DFT results

Formula	Space group	Case	Method	Remark	Result
mullite-type Al4Bi2O9	-	substitutional cadmium on the aluminum site (6-fold site), 1 of 8 replaced	r²SCAN+D3(BJ)-ATM	doubtful: the cells may be in different spin or electronic states, so their differences needn't come from the stated change	calculated largest energy gap near the Fermi level 2.765 eV
AsGa2In5Sb6	Cm, no. 8	substitutional germanium on the gallium site (next to 1 As and 3 Sb), 1 of 6 replaced	DFT-HSE06	-	calculated electronic gap between occupied and empty levels 0.000 eV
GaInSe2	Pmm2, no. 25	2D slab, thickness 1 layer	HISS	-	ionization potential (IP) 6.6 eV
Ag2MgZn	P4/mmm, no. 123	-	DFT-PBEsol	-	bulk modulus 90 GPa
AuPtTi (110)	P4/nmm, no. 129	thickness t = 9.5 Å	TM	doubtful: it includes the strain energy of another functional's geometry	specific surface energy 1.9 J/m^2
Ca5GaZn4 (110)	P4/mmm, no. 123	thickness t = 10.2 Å	r²SCAN+SOC	-	density of states N(E) averaged over approximately EF ± 0.2 eV 0.645 states/eV per atom
Ba2CdMg	P4/mmm, no. 123	-	DFT-r2SCAN	-	speed of sound (longitudinal, polycrystalline) 2.846 km/s; polycrystalline transverse sound velocity 1.675 km/s; Debye temperature from elastic wave velocities 161.8 K
As3In5PSb	Imm2, no. 44	-	DFT-r2SCAN	-	lattice parameter a 4.360 angstrom; b-axis length 4.360 angstrom; unit-cell parameter c 30.70 angstrom; density 5.415 g/cm3; mean nearest-neighbour distance 2.649 angstrom; shortest interatomic contact 2.596 angstrom
Hf3NbCN2	I4mm	(100) surface, 11.2 Å film	r²SCAN+SOC	-	density of states N(E) averaged over approximately EF ± 0.2 eV 0.425 states/eV per atom
Cl2CuK	R-3m, no. 166	-	DFT-HSE06	doubtful: it includes the strain energy of another functional's geometry	E_form -1.4 eV atom⁻¹
Li4O5W	P-1, no. 2	substitutional cobalt on the lithium site (site 2 of 5), 1 of 16 replaced	DFT-PBEsol	-	net spin magnetization integrated over the cell 2 μ_B; highest spin moment of any atom 2.033 μ_B
Ti10Zn8AlGa	I4/mmm	-	r²SCAN+D3(BJ)	-	density of states N(E) averaged over approximately EF ± 0.4 eV 0.898 states/eV per atom
CaCuGe2Pt	I-4m2, no. 119	neutral calcium monovacancy, vs. pure elements, 25 atoms/cell	DFT-HSE06	doubtful: it includes the strain energy of another functional's geometry	defect formation energy 3.5 eV
In2GaPSb2	P3m1	neutral Ga-on-P antisite, 24-atom cell, from the pure elements	DFT-r2SCAN	-	defect formation energy 1.6 eV
AgInTe2	I-42d	I substituting for Te, 1 in 16	DFT-PBEsol	doubtful	energy of substitution 0.2 eV
AuV2 (001)	C2/m, no. 12	thickness t = 5.9 Å	MACE-MPA-0 (machine-learned potential)	-	specific surface energy 1.3 J/m^2